With DFT-LDA, we obtain for Ga3PAsSb(11-20) surface in No. 156 (8.1 Å film) an IP of 5.1 eV.
Calculations on CdHg4Se5(100) surface in No. 119 (8.9 Å film) with r2SCAN+D3(BJ) yield an IP of 5.7 eV.
Calculations on GaAlInP3(11-20) surface in No. 156 (4.0 Å film) with GGA-PBEsol yield an IP of 5.7 eV.
With GGA-PBE, we obtain for InGaSb2(100) surface in No. 31 (8.9 Å film) an IP of 4.5 eV.